DFT results

formula & space group & system & measured & functional & remark & result \\
\hline
PdAu & R-3m & +2.4% biaxial strain in the (0001) plane & - & PET-MAD-S 1.6 (machine-learned potential) & - & min. optical phonon freq. at Γ (imag. as negative) 103.6 cm^-1 \\
RuAl$_2$ & I4/mmm & +2% [100] uniaxial strain, lateral dimensions fixed & - & DFT-PBEsol & - & min. optical phonon freq. at Γ (imag. as negative) 242.6 cm^-1 \\
AgCu$_2$Al & F$\bar{4}$3m & - & - & DFT-PBEsol & - & min. optical phonon freq. at Γ (imag. as negative) 137.0 cm^-1 \\
HfSiC$_2$ & P6$_3$mc & - & - & PET-OMAD-S (machine-learned potential) & - & min. optical phonon freq. at Γ (imag. as negative) 44.49 cm^-1 \\
MgZnSi & P-6m2 & - & - & PET-MAD-S 1.6 (machine-learned potential) & doubtful: it relaxed to a cell whose proportions differ from the given one's by over 8% & min. optical phonon freq. at Γ (imag. as negative) -58.79 cm^-1 \\
SrHfNi2Sb2 & R3m, #160 & - & - & SevenNet-0 (machine-learned potential) & - & min. optical phonon freq. at Γ (imag. as negative) 70.34 cm^-1 \\
MoNbCN & P3m1 & - & - & PET-OMAD-S (machine-learned potential) & - & min. optical phonon freq. at Γ (imag. as negative) 209.3 cm^-1 \\
ZnHgTe2 & R3m & - & - & DFT-PBE & - & min. optical phonon freq. at Γ (imag. as negative) 27.96 cm^-1 \\
GaTe & - & freestanding sheet & - & optB88-vdW & - & min. optical phonon freq. at Γ (imag. as negative) 48.42 cm^-1 \\
hcp Cd & - & - & - & DFT-r2SCAN & - & min. optical phonon freq. at Γ (imag. as negative) 36.46 cm^-1 \\
rutile TiO$_2$ & P4$_2$/mnm & under biaxial strain of +3% in the (100) plane & - & GFN1-xTB (tight binding) & - & min. optical phonon freq. at Γ (imag. as negative) -215.5 cm^-1 \\
InBN$_2$ & P$\bar{4}$m2 & uniaxial strain ε = +1% along [110] & - & DFT (LDA) & - & min. optical phonon freq. at Γ (imag. as negative) 253.1 cm^-1 \\
CuZnO$_2$ & P3m1 & - & - & DFT-PBEsol & - & min. optical phonon freq. at Γ (imag. as negative) 81.36 cm^-1 \\
MgAl$_2$SnO$_6$ & R32 & - & - & rigid-ion Morse (force field) & - & min. optical phonon freq. at Γ (imag. as negative) -191.3 cm^-1 \\
theta-TaN & P$\bar{6}$m2 & - & - & DFT-PBE & - & min. optical phonon freq. at Γ (imag. as negative) 511.4 cm^-1 \\
InTe & P63/mmc & - & - & r2SCAN+D3(BJ) & - & min. optical phonon freq. at Γ (imag. as negative) 15.06 cm^-1 \\
RuCo$_2$NiSi$_4$ & R$\bar{3}$m & - & - & MACE-MPA-0 (machine-learned potential) & - & min. optical phonon freq. at Γ (imag. as negative) 51.51 cm^-1 \\
GaBiO$_3$ & R$\bar{3}$c & - & - & MACE-MPA-0 (machine-learned potential) & - & min. optical phonon freq. at Γ (imag. as negative) -140.6 cm^-1 \\
wurtzite SiGe & - & under biaxial strain of +0.8% in the (10$\bar{1}$0) plane & - & DFT-PBE & - & min. optical phonon freq. at Γ (imag. as negative) 73.73 cm^-1 \\
WSe2 & - & sheet & - & revPBE & - & min. optical phonon freq. at Γ (imag. as negative) 166.9 cm^-1 \\
YGaAl$_2$N$_4$ & P$\bar{4}$2m & - & - & PET-OMat-S (machine-learned potential) & - & min. optical phonon freq. at Γ (imag. as negative) 162.3 cm^-1 \\
In$_5$PAs$_4$ & I$\bar{4}$ & - & - & DFT-PBEsol & - & min. optical phonon freq. at Γ (imag. as negative) 58.75 cm^-1 \\
BaSrZr$_2$O$_6$ & Fm$\bar{3}$m & - & - & PET-OMat-S (machine-learned potential) & - & min. optical phonon freq. at Γ (imag. as negative) -130.6 cm^-1 \\
LiNbO3 & P4mm & - & LiNbO3 (R3c): electronic permittivity 4.5 (single crystal, at 1060 nm, square of refractive index at 1.06 um) & DFT-PBE & - & min. optical phonon freq. at Γ (imag. as negative) 168.0 cm^-1; ⟨ε$_∞$⟩ 4.551 \\
CdZnSSe & P3m1 & - & - & PET-OMAD-S (machine-learned potential) & - & min. optical phonon freq. at Γ (imag. as negative) 46.16 cm^-1 \\
Hf$_3$Zr$_2$N$_5$ & I4/mmm & - & - & DFT-PBEsol & - & min. optical phonon freq. at Γ (imag. as negative) 92.49 cm^-1 \\
Mn$_2$Co$_4$SnSb & R$\bar{3}$m & - & - & PET-OMat-S (machine-learned potential) & - & min. optical phonon freq. at Γ (imag. as negative) 105.0 cm^-1 \\
Y$_3$Ga$_2$N$_5$ & R$\bar{3}$m & - & - & MACE-MPA-0 (machine-learned potential) & - & min. optical phonon freq. at Γ (imag. as negative) -229.0 cm^-1 \\
GeSi$_3$ & R3m & at a pressure of 4 GPa & - & GFN1-xTB (tight binding) & - & min. optical phonon freq. at Γ (imag. as negative) 70.89 cm^-1 \\
MnCoSe & F-43m & - & - & DFT-PBEsol & - & min. optical phonon freq. at Γ (imag. as negative) 191.4 cm^-1 \\
CoNiF$_4$ & Cmmm & - & - & SevenNet-0 (machine-learned potential) & - & min. optical phonon freq. at Γ (imag. as negative) 60.89 cm^-1 \\
SbAsP$_2$ & P1 & shear strain of +6.75% between the [010] and [100] directions & - & PBE+D3(BJ) & - & min. optical phonon freq. at Γ (imag. as negative) 87.15 cm^-1 \\